alpha-quartz silica, N–H defect pair (N_{O}–H_{i}), lowest-energy structure taken separately for each charge; DD-r2SCAN (remark: the supercell may bias an open shell's anisotropy; not checked against measurements); slope of the formation energy with tensile biaxial strain in the (001) plane (charge +1, Fermi level at the valence band top): 2 meV/%; slope of the formation energy with tensile strain under uniaxial stress along [100] (charge +1, Fermi level at the valence band top, minimum over orientations): -12 meV/%; slope of the formation energy with tensile strain under uniaxial stress along [100] (charge +1, Fermi level at the valence band top, maximum over orientations): 14 meV/%
IGZO (space group P2/m), In vacancy (V_{In}), ordered cation arrangement, most stable geometry at each charge q; r²SCAN (remark: a doubtful state; the supercell may bias an open shell's anisotropy; not checked against measurements); slope of the formation energy with tensile biaxial strain in the (001) plane (charge 0): 66 meV/%; slope of the formation energy with tensile strain under uniaxial stress along [100] (charge 0): 21 meV/%
α-Al2O3 (space group R-3c), Rh on Al's site, in its lowest form at each charge; r²SCAN (remark: the supercell may bias an open shell's anisotropy; not checked against measurements); slope of the formation energy with tensile biaxial strain in the (001) plane (charge -1, Fermi level at the valence band top): -325 meV/%; slope of the formation energy with tensile strain under uniaxial stress along [100] (charge -1, Fermi level at the valence band top, minimum over orientations): -142 meV/%; slope of the formation energy with tensile strain under uniaxial stress along [100] (charge -1, Fermi level at the valence band top, maximum over orientations): -86 meV/%
HfO2 (space group Pca21), F on O's site next to a vacancy of O, in its lowest form at each charge; DD-r2SCAN (remark: the supercell may bias an open shell's anisotropy; not checked against measurements); slope of the formation energy with tensile biaxial strain in the (001) plane (charge 0): 9 meV/%; slope of the formation energy with tensile strain under uniaxial stress along [100] (charge 0): 11 meV/%